Computed values

Crystal & System & Functional & Remark & Energy of the final state relative to the neutral passivated site alone and H2O in the gas [eV] \\
\hline
SiO2 on Si(001) & Si dangling bond (backed by three Si, a model of the Pb1 centre) near the interface, 0.6 Å into the Si from interface 2, total charge 0, reaction: Si-H + H2O → Si-OH + H2 & HISS & one path at one site in one model; the products have a lower arrangement; not checked against measurements & 0.07 \\